Computed values

crystal; system; theory; remark; result
the reaction CHCHCCHC* → CHCCHC* + CH* on Si-terminated HfSi(210) (axes b < c < a); -; harmonic transition-state theory on RPBE//rev-vdW-DF2; -; "log10 of the rate constant of the forward reaction in s⁻¹ at 200 °C -3.3; log10 of the rate constant of the forward reaction in s⁻¹ at 300 °C -0.3; log10 of the rate constant of the forward reaction in s⁻¹ at 400 °C 1.8; log10 of the reverse rate constant in s⁻¹ at 300 °C, per site at unit coverages 4.6"
HCHO* dissociating to HCO* + H* on Rh(111) at 2.5 Me-amd/nm²; 1.57 nm² cell, Me-amd: N,N'-dimethylacetamidinate; harmonic transition-state theory on r2SCAN+rVV10//rev-vdW-DF2; "the same calculation in rev-vdW-DF2 missed its lab check on clean surfaces' barriers; the slab's lower magnetic state isn't used"; "log10 of the rate constant of the forward reaction in s⁻¹ at 200 °C 13.0; log10 of the rate constant of the forward reaction in s⁻¹ at 300 °C 13.1; log10 of the rate constant of the forward reaction in s⁻¹ at 400 °C 13.1; log10 of the reverse rate constant in s⁻¹ at 300 °C, per site at unit coverages 6.4"
the reaction Al(CH3)Cl* → AlCl* + CH3* on Al-terminated Al3Ta(110) precovered with 9.3 C per nm²; 1.4 nm² cell; harmonic transition-state theory on optB88-vdW//rev-vdW-DF2; "the same calculation in rev-vdW-DF2 missed its lab check on clean surfaces' barriers; the surface itself rearranges; the layer rearranges into a higher form than its reference, and a lower one may exist; an adsorbed state may be short-lived; the layer has a lower arrangement that the search missed; the search may have missed a lower arrangement of the layer; may include a further rebuilding of the surface; only an estimate, as no saddle converged; may be too fast, as any rise to the separated fragments isn't counted"; "log10 of the rate constant of the forward reaction in s⁻¹ at 200 °C 8.7; log10 of the rate constant of the forward reaction in s⁻¹ at 300 °C 9.4; log10 of the rate constant of the forward reaction in s⁻¹ at 400 °C 9.8"
dissociation of adsorbed Al(CH3)3 into adsorbed Al(CH3)2 and CH3 on the Al/Co-terminated CoAl(110) surface already bearing 6.6 CH3 per nm²; 0.91 nm² cell; harmonic transition-state theory on r2SCAN+rVV10//rev-vdW-DF2; "the same calculation in rev-vdW-DF2 missed its lab check on clean surfaces' barriers; the layer rearranges into a higher form than its reference, and a lower one may exist; only an estimate, as no saddle converged; the slab's lower magnetic state isn't used; DFT didn't follow the whole path"; "log10 of the rate constant of the forward reaction in s⁻¹ at 200 °C -5.9; log10 of the rate constant of the forward reaction in s⁻¹ at 300 °C -3.2; log10 of the rate constant of the forward reaction in s⁻¹ at 400 °C -1.3; log10 of the unblocked reaction probability per gas-surface encounter at 300 °C (no blocking by the layer) -15.5"
reaction Hf(N(CH3)2)3(NH2)(Cp)* + H* → Hf(N(CH3)2)2(NH2)(Cp)* + HN(CH3)2* on Hf/N-terminated HfN(100); -; harmonic transition-state theory on r2SCAN+rVV10//rev-vdW-DF2; "the same calculation in rev-vdW-DF2 missed its lab check on barriers; a much lower path may exist"; "log10 of the forward rate coefficient in s⁻¹ per surface site at 200 °C, for unit coverages of the reactants -9.0; log10 of the forward rate coefficient in s⁻¹ per surface site at 300 °C, for unit coverages of the reactants -5.1; log10 of the forward rate coefficient in s⁻¹ per surface site at 400 °C, for unit coverages of the reactants -2.4; log10 of the reverse rate constant in s⁻¹ at 300 °C, per site at unit coverages -3.3"
the reaction MoH2Cp2* → MoHCp2* + H* on Si-terminated tetragonal MoSi2(112) precovered with 6.1 Cl per nm²; 1.65 nm² cell; harmonic transition-state theory on rev-vdW-DF2; "this method missed its lab check on clean surfaces' barriers; the surface itself rearranges; includes a transfer of charge that depends on the cell, and is probably overstated; the layer rearranges into a higher form than its reference, and a lower one may exist; the search may have missed a lower arrangement of the layer; may include a further rebuilding of the surface; getting through the layer probably has a higher barrier; may be too fast, as any rise to the separated fragments isn't counted"; "log10 of the rate constant of the forward reaction in s⁻¹ at 200 °C 7.8; log10 of the rate constant of the forward reaction in s⁻¹ at 300 °C 8.5; log10 of the rate constant of the forward reaction in s⁻¹ at 400 °C 9.0"
bond scission of adsorbed SiH(CH3)3 that gives Si(CH3)3* and H* on nickel (111); -; harmonic transition-state theory on r2SCAN+rVV10//rev-vdW-DF2; "the same calculation in rev-vdW-DF2 missed its lab check on barriers; the path may rise further; it probably has a faster way to split; only an estimate, as no saddle converged"; "log10 of the rate constant of the forward reaction in s⁻¹ at 200 °C 9.8; log10 of the rate constant of the forward reaction in s⁻¹ at 300 °C 10.1; log10 of the rate constant of the forward reaction in s⁻¹ at 400 °C 10.4; log10 of the reverse rate constant in s⁻¹ at 300 °C, per site at unit coverages 1.4; log10 of the reaction probability per gas-surface collision at 300 °C -0.9"
H abstraction from adsorbed SiH2N(C(CH3)(NCH3))(CH3), giving SiHN(C(CH3)(NCH3))(CH3)* and H*, on Ni/Si-terminated NiSi(010) (axes b < a < c); -; harmonic transition-state theory on optB88-vdW//rev-vdW-DF2; "the same calculation in rev-vdW-DF2 missed its lab check on barriers; the surface itself rearranges; the saddle is mainly another motion than the bond's breaking"; "log10 of the rate constant of the forward reaction in s⁻¹ at 200 °C 12.1; log10 of the rate constant of the forward reaction in s⁻¹ at 300 °C 12.3; log10 of the rate constant of the forward reaction in s⁻¹ at 400 °C 12.5; log10 of the reverse rate constant in s⁻¹ at 300 °C, per site at unit coverages 9.6"
reaction Al(C2H5)(dmap)* → Al(dmap)* + C2H5* on Al-terminated Ni2Al3(10-11); dmap: 1-dimethylamino-2-propoxide; harmonic transition-state theory on r2SCAN+rVV10//rev-vdW-DF2; the same calculation in rev-vdW-DF2 missed its lab check on barriers; "log10 of the rate constant of the forward reaction in s⁻¹ at 200 °C 3.8; log10 of the rate constant of the forward reaction in s⁻¹ at 300 °C 5.3; log10 of the rate constant of the forward reaction in s⁻¹ at 400 °C 6.4; log10 of the reverse rate constant in s⁻¹ at 300 °C, per site at unit coverages 4.2"
AlHCl–Cl bond-breaking step AlHCl2* → AlHCl* + Cl* on Al-terminated D023-ZrAl3(110); -; harmonic transition-state theory on optB88-vdW//rev-vdW-DF2; the same calculation in rev-vdW-DF2 missed its lab check on barriers; "log10 of the rate constant of the forward reaction in s⁻¹ at 200 °C 9.8; log10 of the rate constant of the forward reaction in s⁻¹ at 300 °C 10.4; log10 of the rate constant of the forward reaction in s⁻¹ at 400 °C 10.7; log10 of the reverse rate constant in s⁻¹ at 300 °C, per site at unit coverages 11.2; log10 of the reaction probability per gas-surface collision at 300 °C 0.0"
reaction H2* → 2 H* on Si-terminated MnP-type RhSi(011) (axes b < a < c) precovered with 12.6 Si per nm²; 1.58 nm² cell; harmonic transition-state theory on RPBE//rev-vdW-DF2; the search may have missed a lower arrangement of the layer; "log10 of the rate constant of the forward reaction in s⁻¹ at 200 °C 2.5; log10 of the rate constant of the forward reaction in s⁻¹ at 300 °C 3.6; log10 of the rate constant of the forward reaction in s⁻¹ at 400 °C 4.4; log10 of the reverse rate constant in s⁻¹ at 300 °C, per site at unit coverages 2.3; log10 of the reaction probability per gas-surface collision at 300 °C -8.1"
reaction Al(Me-amd)(CH3)2* → Al(Me-amd)(CH3)* + CH3* on Al/Cu-terminated θ-CuAl2(101); Me-amd: N,N'-dimethylacetamidinate; harmonic transition-state theory on RPBE//rev-vdW-DF2; the reactant is unbound in this method, so this means little; "log10 of the rate constant of the forward reaction in s⁻¹ at 200 °C 9.9; log10 of the rate constant of the forward reaction in s⁻¹ at 300 °C 10.4; log10 of the rate constant of the forward reaction in s⁻¹ at 400 °C 10.7"